Calculated properties

compound  case  theory  remark  molecular adsorption energy (negative if bound) [eV]
amorphous SiO2 film surface with an areal OH density of 4.1/nm²  MoO2Cl2 adsorbed on a full inhibitor layer of benzotriazole (bound by benzotriazole + OH* → C6H4N3* + H2O; 2.1 per nm²), A = 1.45 nm² per cell  optB88-vdW//r²SCAN+rVV10  not checked against measurements; one patch of a glass that a learned potential made; the slab has a lower form  -1.14